We ran DFT-HSE06 on RuInO4 (P2/c, no. 13) (remark: not the ground state) and found that its net magnetization is 0.50 μ_B/atom.
When the (100) surface of MgIrGe (P4/nmm) (6.1 Å film) is calculated with DFT-r2SCAN, the avg. NN distance rNN is 2.544 angstrom, the z_max − z_min of the slab's atomic positions is 4.625 angstrom and the shortest interatomic contact is 2.415 angstrom.